Calculated properties

| Crystal | Space group | System | Functional | Remark | Atomic volume [Å³/atom] |
|---|---|---|---|---|---|
| MnNi5Fe2 intermetallic | I4/mmm | - | DFT-PBEsol | - | 10.8 |
| lutetium manganese iridium arsenide (Lu2MnIr4As3) | P-4m2 | - | SevenNet-l3i5 (machine-learned potential) | not the ground state; doubtful: it relaxed to a cell whose proportions differ from the given one's by over 8% | 17.5 |
| PtPdAgGa intermetallic | P4mm | - | PET-OMAD-S (machine-learned potential) | - | 15.0 |
| Tm5Ni2Tl2 intermetallic | Pbam | - | DFT-PBE | - | 23.4 |
| C18H4Cl4As4S4 | P-1 | +3% uniaxial strain along [001] | r2SCAN+D4 | - | 16.2 |
| titanium cobalt rhodium silicide (TiCoRhSi) | Cmmm | (001) in-plane biaxial strain of +1% | DFT-PBEsol | - | 12.6 |
| AuCu2Hg intermetallic | I-4m2 | - | DFT-PBEsol | - | 15.0 |
| Hf8Zn intermetallic | I4/mmm | pressure: 1 GPa | PET-MAD-S 1.6 (machine-learned potential) | - | 21.0 |
| IrRu4Ni3 intermetallic | P2/m | - | DFT-PBEsol | - | 12.5 |
| Ag6Cu intermetallic | R-3 | - | GFN1-xTB (tight binding) | - | 18.3 |
| cobalt nickel arsenide (CoNiAs) | F-43m | - | MACE-MPA-0 (machine-learned potential) | - | 13.3 |
| Hg5Mg2S7 | R-3m | - | DFT-PBEsol | - | 19.6 |
| CaNiSn | P4/nmm | -2% uniaxial strain along [001] | DFT-PBEsol | - | 21.6 |
| TaMo3Ir2Co2 intermetallic | Fmm2 | - | HSE12s | - | 13.9 |
| antiperovskite Sr3SnO | Pm-3m | - | PET-OMat-S (machine-learned potential) | - | 27.9 |
| MgSc3Ru6Ni2 intermetallic | R3m | - | SOGGA11 | - | 15.8 |
| ordered Hg0.8Zn0.2Se | R-3m | - | SevenNet-l3i5 (machine-learned potential) | - | 23.5 |
| lutetium aluminum telluride (Lu3AlTe6) | R-3 | - | DFT-PBEsol | - | 29.8 |
| lanthanum yttrium oxide (LaYO3) | R-3 | R-3 configuration, 56% heteroatomic pairs | DFT-HSE06 | - | 15.8 |
| CoPt5 intermetallic | P4/mmm | - | DFT-r2SCAN | doubtful | 14.7 |
| InPd4NiSn2 intermetallic | Amm2 | - | DFT-PBEsol | - | 16.2 |
| calcium ruthenium copper silicide (CaRuCuSi2) | I-4m2 | - | PET-OMat-S (machine-learned potential) | - | 16.5 |
| InGaAl2N3P | Cm | - | DFT-r2SCAN | - | 13.9 |
| AuNi2InSn4 intermetallic | P-3m1 | - | DFT-r2SCAN | - | 20.7 |